Calculated properties

trigonal Cs<sub>3</sub>SrZn<sub>2</sub>F<sub>9</sub> (P-3m1, No. 164) by r2SCAN meta-GGA => energy above hull (E<sub>hull</sub>) 29 meV per atom, E<sub>coh</sub> per atom 4.06 eV/atom, density 5.20 g/cc
monoclinic Ba<sub>20</sub>Ru<sub>11</sub>IrO<sub>48</sub> (Pm, No. 6) by r2SCAN meta-GGA => energy above hull (E<sub>hull</sub>) 0.0 meV per atom, E<sub>coh</sub> per atom 5.38 eV/atom, density 6.30 g/cc, formation energy with SOC -2.216 eV/atom